{"compound": "on Mo(321), the step Mo(CH3C(O)CHC(CH2)O)(a) → Mo(a) + CH3C(O)CHC(CH2)O(a)", "method": "optB88-vdW//rev-vdW-DF2", "remark": "the same calculation in rev-vdW-DF2 missed its lab check", "activation energy (Ea) relative to the adsorbed reactant state [eV]": 0.75}
{"compound": "amorphous InGaZnO4 of low density (5.53 g/cm³)", "system": "O atom (bonded to 2 In and 1 Zn at 1.97 to 2.15 Å), defect-free, quenched sample 1", "method": "LAK on r2SCAN geometries", "remark": "such values missed their lab check; a learned potential made the glass", "¹⁷O quadrupolar coupling constant C_Q [MHz]": 5.47}